Computed values

compound & space group & system & functional & result \\
\hline
In₃Ni & P4₂/mnm, No. 136 & point defect Cd_In (6-fold site), 1 in 24 & DFT-r2SCAN & mean density of states in a window of roughly ±0.4 eV centred on E_F 0.449 states/eV per atom \\
Pd₃Co & I4/mmm, No. 139 & point defect Li_Pd (site 2 of 2), 1 in 24 & DFT-PBEsol & mean density of states in a window of roughly ±0.4 eV centred on E_F 1.237 states/eV per atom; spin polarisation in the vicinity of the Fermi level -53.82 %; total magnetic moment per cell 22.38 μ_B; maximum local spin moment 2.075 μ_B \\